Calculated properties

Si₃C₅, ultrathin sheet, in-plane strain: -0.8%, biaxial / DFT (LDA) (remark: doubtful) / valence band maximum below the vacuum level 5.09 eV
Zr4SSe7, sheet / hybrid DFT (HSE06) / valence band maximum below the vacuum level 6.19 eV
ZrHfS₂Se₂, ultrathin sheet / RPBE / valence band maximum below the vacuum level 5.74 eV
PbSnSSe, ultrathin sheet, in-plane strain: +0.75%, biaxial / HSE06@PBE (remark: doubtful) / valence band maximum below the vacuum level 4.94 eV
PdTe₂, ultrathin sheet / HSE06@PBE / valence band maximum below the vacuum level 5.63 eV
Ga₂In₂Se₃Te, ultrathin sheet, in-plane strain: +3%, biaxial / DFT-PBE (remark: doubtful) / valence band maximum below the vacuum level 5.51 eV
HfSSe, ultrathin sheet, uniaxially strained by +0.8% along a shortest lattice vector / hybrid DFT (HSE06) / valence band maximum below the vacuum level 6.28 eV
SnSb₂Te₄, ultrathin sheet, in-plane strain: +0.75%, biaxial / revPBE+D3 / valence band maximum below the vacuum level 4.72 eV
PbI₂, ultrathin sheet / HSE06@PBE / valence band maximum below the vacuum level 6.74 eV
Sc₂Se₂Te, ultrathin sheet / HSEsol / valence band maximum below the vacuum level 6.20 eV
Ti₂ZrHf₂S₁₀, ultrathin sheet, uniaxial ΔL/L_0 = +1% along the in-plane direction orthogonal to a shortest lattice vector / hybrid DFT (HSE06) / valence band maximum below the vacuum level 6.61 eV
GaSe, sheet, -2% biaxial strain in its plane / DFT (r2SCAN) / valence band maximum below the vacuum level 6.15 eV